DFT results

With TASK, we obtain for near-interfacial H_i defect in an a-Al2O3/a-SiO2 stack (amorphous SiO2 layer, 3.6 Å away from interface 2, bonded to 1 oxygen when the charge is +1 and to 1 silicon when it is -1) (remark: one site in one model; a metastable level in HSE06; a lower state of another sort isn't counted; the same calculation in HSE06 missed its lab check) a transition level above valence band of amorphous Al2O3 (+1/0) of 3.94 eV and a transition level above valence band of amorphous Al2O3 (0/-1) of 2.66 eV.